Calculated properties

With rev-vdW-DF2, we obtain for the neutral Al_Ru defect in full-Heusler TiRu2Al (supercell size: 32 atoms, reference: pure elements) (remark: doubtful: it includes the strain energy of another functional's geometry) a defect formation energy of -0.05 eV. With DFT-LDA, we obtain for the neutral C_i defect in BaAl2 (space group Fd-3m) (aluminum-rich, 24 atoms/cell) (remark: doubtful: it includes the strain energy of another functional's geometry) a defect formation energy of 1.03 eV. Calculations on the neutral In_Al defect (site 2 of 2) in ordered In0.2Ga0.4Al0.4N (space group Cm) (supercell size: 30 atoms, reference: pure elements) with DFT-LDA (remark: doubtful: it includes the strain energy of another functional's geometry) yield a defect formation energy of 2.88 eV. Calculations on the neutral V_Zr defect (site 2 of 2) in ordered Hf0.25Zr0.75O2 (space group I-42m) (supercell size: 24 atoms, reference: pure elements) with GGA-PBE yield a defect formation energy of 15.86 eV. With GGA-PBEsol, we obtain for the neutral Sc_Al defect (site 1 of 2) in ordered Sc0.25In0.25Al0.5N (space group P2/m) (supercell size: 32 atoms, reference: pure elements) a defect formation energy of -1.31 eV. With GGA-PBEsol, we obtain for a neutral O interstitial in Ti2MoSi6 (space group C222) (36-atom cell, from the pure elements) a defect formation energy of -0.36 eV. Calculations on the neutral Cu_i defect in SnPtSSe3 (space group P3m1) (supercell size: 24 atoms, reference: pure elements) with PBE+D3(BJ) yield a defect formation energy of 0.73 eV. With GGA-PBEsol, we obtain for the neutral V_Na defect (site 4 of 4) in Na4SnO3 (space group P1) (supercell size: 32 atoms, reference: pure elements) a defect formation energy of 2.08 eV. With GGA-PBEsol, we obtain for the neutral V_As defect in ordered NiAs0.5Sb0.5 (space group P-6m2) (supercell size: 32 atoms, reference: pure elements) (remark: doubtful: it includes the strain energy of another functional's geometry) a defect formation energy of 2.22 eV. With GGA-PBEsol, we obtain for the neutral Ga_Al defect (next to 2 P and 2 Sb) in ordered Al0.5Ga0.5P0.25Sb0.75 (space group Amm2) (supercell size: 32 atoms, reference: pure elements) a defect formation energy of 0.20 eV. With GGA-PBE, we obtain for the neutral V_Mg defect in MgTe (space group Cmc2_1) ((10-10) biaxial strain ε = +1.5%, 32-atom cell, Mg-rich limit) a defect formation energy of 4.02 eV. With PET-OMat-S (machine-learned potential), we obtain for the neutral Cr_Ta defect in CrTaS4 (space group P-6m2) (supercell size: 24 atoms, reference: pure elements) (remark: doubtful: it includes the strain energy of another functional's geometry) a defect formation energy of 0.82 eV.